Simulation summary

Within r²SCAN+rVV10 on rev-vdW-DF2 geometries, an ordered monolayer of the alkyne C14H26 (R-C≡CH → RCC* + ½ H2, R = dodecyl) on bare Cu(111) (remark: not checked against measurements; a small difference, which magnifies errors) is found to have a reaction energy per added molecule (on going from 3.64 to 4.55 per nm², negative if favourable) of -1.6 eV and a reaction energy per added molecule (on going from 4.55 to 5.21 per nm², negative if favourable) of -2.2 eV.

Within HSE06 ΔSCF on r²SCAN+rVV10 geometries, a C atom (in C2H6N; bonded to 3 H and N, and to La of the surface) of the adsorbed product of the step SiMe3(NMe2) → SiMe3* + NMe2* on bare (0001)-oriented slab of hexagonal La2O3 (0.83 nm⁻² coverage) (remark: its lab check passed, but had no case like this; the product may have lower forms; a little less sure, as it converged slowly) is found to have a core-level C 1s binding energy (from the vacuum level of the adsorbate-free surface, calibrated to one measured line) of 290.34 eV.

Within r²SCAN+rVV10, the reaction Si-N + H2 → Si-H + H-N of one molecule with one Si-N bond in a-SiBCN containing 8 at.% H (Si28B24N54C8H10 cell) (at one 1.97 Å bond picked for a low transition state, with the attacked Si bonded to 4 N, and the leaving N to 1 B and 3 Si at angles of 82°, 106° and 126° to the bond, before the molecule comes) (remark: the glass is a bond-switching model) is found to have a Bader charge of the attacked Si of 3.05 e and a Bader charge of the leaving N of -2.27 e.

the splitting of cyclo[C(CH)CCHCHCH] into cyclo[C(CH)CCCHCH] and atomic hydrogen on silicon-terminated PtSi(011) (all species adsorbed, axes b < a < c) was studied in r²SCAN+rVV10//rev-vdW-DF2 (remark: the same calculation in rev-vdW-DF2 missed its lab check), where its activation barrier from the adsorbed reactant equals 2.36 eV.

Within RPBE on r²SCAN geometries, [1-10](112) slip in niobium phosphide (space group I4_1md, #109) (cut between adjacent atomic planes with a spacing of 1.82 Å) (remark: not checked against measurements) is found to have a unstable stacking fault energy (relaxed only along the normal) of 2732 mJ/m².

Ga on Si's site next to a vacancy of C in 4H-SiC (space group P63mc) (on the hexagonal site of Si and the quasi-cubic site of C, net spin 1 μB at charge 0 and 0 μB at charge -1, in a metastable form at charge 0) was studied in HISS (remark: a lower electronic state was found; such values missed their lab check), where its relaxation energy (charge 0, from the geometry of charge -1) equals 0.73 eV, its Huang Rhys factor (charge 0, from the geometry of charge -1) equals 22, its effective phonon energy (charge 0, along the 0/-1 configuration coordinate) equals 30 meV, its relaxation energy (charge -1, from the geometry of charge 0) equals 0.66 eV, its Huang Rhys factor (charge -1, from the geometry of charge 0) equals 17 and its effective phonon energy (charge -1, along the 0/-1 configuration coordinate) equals 34 meV.

Within B2GP-PLYP-D3(BJ)//ωB97X-D3(BJ), gas-phase negative ion formation via e⁻ + BCl2(AsH3) → BCl(AsH3) + Cl⁻ (remark: not checked against measurements; a ligand is only loosely held, with no true bond) is found to have a thermochemical threshold energy at 0 K of 0.39 eV.

Within DFT-r2SCAN, the 180° domain wall on (100) in polar orthorhombic (Pca21) HfO2 (with the tetragonal pattern reversed and the polar layers in register, at -1% biaxial strain across the polar axis) (remark: not checked against measurements) is found to have a wall energy of 246.8 mJ/m², a barrier for the whole wall to move one step (with oxygen crossing the cation plane) of 34.2 mJ/m² and a change in polarization across the wall (with oxygen crossing the cation plane) of 136.8 μC/cm².

Within ωB97X-D3(BJ), the gas-phase reaction MoCl5 + cyclo[OSiH2OSiH2OSiH2OSiH2] → Mo(OSiH2OSiH2OSiH2OSiH2Cl)Cl4 (second reactant: a molecular model of a siloxane ring of four Si; surface modeled: silica) is found to have a Mo-Cl distance (reacting bond in the first reactant) of 2.28 Å, a Mo-Cl Mayer bond order (reacting bond in the first reactant) of 1.13, a Hirshfeld charge on the Mo in the first reactant of 0.65 e, a Si-O distance (reacting bond in the second reactant) of 1.63 Å, a Si-O Mayer bond order (reacting bond in the second reactant) of 1.12 and a Hirshfeld charge on the Si at the reaction site in the second reactant of 0.5 e.

the reaction Rh(cyclo[CCH2CH2CHCHCH2CH2CH])(Cp)* → Rh(Cp)* + cyclo[CCH2CH2CHCHCH2CH2CH]* on Rh(211) was studied in harmonic transition-state theory on r²SCAN+rVV10//rev-vdW-DF2 (remark: the same calculation in rev-vdW-DF2 missed its lab check on barriers; the barrier may be far too high, as the path may not begin at the reactant's lowest pose; only an estimate, as no saddle converged; the slab's lower magnetic state isn't used), where its log10 of the forward rate constant in s⁻¹ (200 °C) equals -1.2, its log10 of the forward rate constant in s⁻¹ (300 °C) equals 1.2, its log10 of the forward rate constant in s⁻¹ (400 °C) equals 2.9 and its log10 of the backward rate constant in s⁻¹ (300 °C, per site at unit coverages) equals -1.0.

Within r²SCAN-D4//ωB97X-D3(BJ), gaseous SiO2 (name: silicon dioxide) is found to have an adiabatic ionization energy of 12.34 eV.

Within HSE06 on r²SCAN geometries, an O atom (bonded to 2 In and 1 Ga; 2.99 Å from the defect) at an O vacancy (charge +2; the missing O was bonded to 2 In and 2 Zn; nearest metals In at 2.2 Å, In at 2.3 Å, Zn at 2.4 Å, Zn at 2.8 Å and Zn at 3.0 Å) in amorphous InGaZnO_x (In/Ga/Zn molar ratio 3/1/1) (remark: such values missed their lab check; a learned potential made the glass) is found to have a quadrupole coupling C_Q of ¹⁷O of 2.83 MHz.

Within RPBE on r²SCAN+rVV10 geometries, a shorted capacitor of wurtzite Al0.75Sc0.25N (0001) between Cr(111) electrodes (8 cation planes thick, ordered alloy with zigzag chains of the rarer cation, bcc Cr strained to fit the film, abrupt single-domain model) (remark: not checked against measurements; the electrode is strained by up to 7.1%; an electrode reconstructed; sensitive to spin) is found to have an out-of-plane electric field in the film (negative if it opposes the polarization) of 0.3 MV/cm.

the decomposition of adsorbed CH2CCH to adsorbed CH2CC and adsorbed H on the nitrogen-terminated (10-11) face of ε-TaN was studied in harmonic transition-state theory on optB88-vdW//rev-vdW-DF2 (remark: the same calculation in rev-vdW-DF2 missed its lab check on barriers), where its log10 of the forward rate constant in s⁻¹ (200 °C) equals 3.2, its log10 of the forward rate constant in s⁻¹ (300 °C) equals 4.9, its log10 of the forward rate constant in s⁻¹ (400 °C) equals 6.2 and its log10 of the backward rate constant in s⁻¹ (300 °C, per site at unit coverages) equals 4.0.

tetragonal (P42/nmc) HfO2 doped with 6.25 at.% Ce (cation basis) (Hf30Ce2O64 SQS supercell, one configuration, matched to the polar phase's (001) plane at -1% biaxial strain, own lowest-energy orientation) was studied in r²SCAN+rVV10, where its effective coordination number of Ce equals 7.6, its mean bond length of Ce equals 2.284 Å, its effective coordination number of Hf equals 6.6, its mean bond length of Hf equals 2.136 Å, its effective coordination number of O equals 3.3 and its mean bond length of O equals 2.145 Å.

Within PBE0-D3(BJ)//ωB97X-D3(BJ), the gas-phase dissociative electron attachment e⁻ + AlH2(NEt2) → AlH(NEt2)⁻ + H (remark: not checked against measurements) is found to have a thermochemical threshold energy at 0 K of 2.43 eV.